First-principles data

CaMg2Bi2 in P-3m1, no. 164
functional: LDA
remark: doubtful: it includes the strain energy of another functional's geometry
energy of formation: -0.6 eV per atom

CdBiS2Br in C2/m, no. 12, neutral Bi-site vacancy, 30 atoms/cell
functional: r²SCAN
mean outward shift of the defect site's first shell of neighbours: 0.084 Å
largest shift of a host atom: 0.751 Å

Hf2TiSiO8 in I-4m2, no. 119
functional: GGA-PBE
volume: 12 Å³ per atom

Ti2VC2N in I4mm, no. 107, (110) surface, d_slab = 4.2 Å
functional: GGA-PBEsol
mean distance to the nearest neighbour: 2.022 Å
distance between the film's outermost nuclei: 2.219 Å
shortest distance between two atoms: 1.973 Å

Mg2NiZnSn2 in R3m, no. 160
functional: PET-OMat-S (machine-learned potential)
elastic constant C44: 27.44 GPa

InGa2N3 in Cm, no. 8, (010) surface, d_slab = 15.0 Å
functional: PBE+D3(BJ)
ionization potential: 5.1 eV

ordered Hf0.5Ti0.5C in P4/mmm, no. 123, (110) surface, d_slab = 11.2 Å
functional: GGA-PBEsol
mean distance to the nearest neighbour: 2.191 Å
distance between the film's outermost nuclei: 9.072 Å
shortest distance between two atoms: 2.080 Å

TiSiCO6 in P2, no. 3
functional: GGA-PBEsol
calculated band gap: 3.7 eV

Ni3Zn2Al in P4/mmm, no. 123, neutral Zn-on-Al antisite defect, 24-atom supercell, referenced to the pure elements
functional: GGA-PBE
defect formation energy: 0.9 eV

WGeSi in I4mm, (110) surface, 9.3 Å film
functional: GGA-PBE
mean distance to the nearest neighbour: 2.560 Å
distance between the film's outermost nuclei: 7.392 Å
shortest distance between two atoms: 2.508 Å

LaLuY2N3F3 in Pm, no. 6
functional: GGA-PBE
mean electron mass: 0.85 electron masses

Zr2N2ClBr, vanadium-for-Zr substitution (site 1 of 2) in a sheet, sublattice concentration 1/8
functional: PW91
remark: doubtful
net spin moment of the cell: 1 μB

Al5InP6 in P31m, no. 157
functional: GGA-PBE
energy of formation: -0.6 eV per atom

YSc4N5 in Immm, no. 71, (010) surface, d_slab = 6.9 Å
functional: revTPSS
ionization potential: 3.3 eV

B2NP in R3m, no. 160, (11-20) surface, d_slab = 8.7 Å
functional: GGA-PBEsol
remark: doubtful: the gap is so narrow that the bands may be crossed or inverted
calculated band gap: 0.1 eV

ordered W0.75Mo0.25S2 in P-6m2, no. 187, P-for-S substitution (site 2 of 4), sublattice concentration 1/24
functional: r2SCAN+D3(BJ)
lattice constant a: 3.175 Å
lattice constant c: 24.58 Å
mean distance from the doped site to its 3 nearest neighbours: 2.406 Å
change in volume per atom: -0.348 %

ordered TiGa0.5Al0.5 in P4/mmm, no. 123, (110) surface, d_slab = 6.0 Å
functional: GGA-PBE
surface energy: 1.6 J/m²

CoNiTe2 in P-3m1, no. 164, Sb-for-Te substitution, 16.7% Sb doping
functional: r²SCAN
density of states within about 0.4 eV of the Fermi level: 0.664 states/eV per atom

CoBi in P63/mmc, no. 194, neutral Co-site vacancy, supercell of 32 atoms, under cobalt-rich conditions
functional: r²SCAN
defect formation energy: -0.8 eV

ordered W0.5Mo0.5 in Pmmm, no. 47, (001) surface, d_slab = 4.4 Å
functional: GGA-PBE
remark: doubtful: it includes the strain energy of another functional's geometry
surface energy: 3.1 J/m²

4H-SiC in P63mc
functional: HSE06
calculated widest gap near the Fermi level: 3.235 eV
calculated gap between filled and empty levels: 3.235 eV
experimental value: band gap 3.25 eV (4H, indirect)

wurtzite InN in P63mc, neutral N vacancy, 36-atom cell, In-rich
functional: r²SCAN
defect formation energy: 1.6 eV

HfSSe in P63mc, sheet, 1 layer
functional: PBE+D3(BJ)
mean distance to the nearest neighbour: 2.606 Å
height between the outermost atoms: 3.254 Å
lattice constant a: 3.574 Å

Si5C3Ge2 in Cm, neutral Ge-on-Si antisite (site 5 of 5), 30-atom cell, from the pure elements
functional: GGA-PBE
defect formation energy: 0.6 eV